Simulation summary

[LAK] ZrNbSe2Te2 [P2/m]: D(E) averaged from about 0.4 eV below to about 0.4 eV above EF = 0.501 states/eV per atom
[GGA-PBEsol] SrLaNiO4 [I4mm], cadmium substituting for nickel, 1 out of 5: D(E) averaged from about 0.4 eV below to about 0.4 eV above EF = 0.173 states/eV per atom, spin polarization near EF = -10.71 %, net spin magnetisation per cell = 0.819 μ_B, maximum spin magnetic moment on a single atom = 0.159 μ_B
[r2SCAN meta-GGA] Hf5Ga2N3 [R-3m], neutral Hf vacancy (site 3 of 3), 40-atom cell: D(E) averaged from about 0.4 eV below to about 0.4 eV above EF = 0.323 states/eV per atom
[r2SCAN+SOC] Zr8C3N4 [C2/m], neutral N interstitial, 30-atom cell: D(E) averaged from about 0.4 eV below to about 0.4 eV above EF = 0.272 states/eV per atom
[GGA-PBEsol] WMo2O8, neutral molybdenum-site vacancy in a sheet, 33-atom host supercell (remark: doubtful: a missing or small moment may come from starting with too little spin, or none): D(E) averaged from about 0.4 eV below to about 0.4 eV above EF = 0.449 states/eV per atom
[DFT-LDA] Ti8In2C3N3 [P-3m1], Al substituting for In, 12.5% Al: D(E) averaged from about 0.4 eV below to about 0.4 eV above EF = 0.348 states/eV per atom
[r2SCAN+rVV10] BaFeRhP2 [I-4m2]: D(E) averaged from about 0.4 eV below to about 0.4 eV above EF = 0.437 states/eV per atom
[r2SCAN meta-GGA] Nb4GaTe6Se2 [Imm2], neutral tellurium on the niobium site (next to 3 Nb, 1 Se and 5 Te), 26-atom host supercell: D(E) averaged from about 0.4 eV below to about 0.4 eV above EF = 0.381 states/eV per atom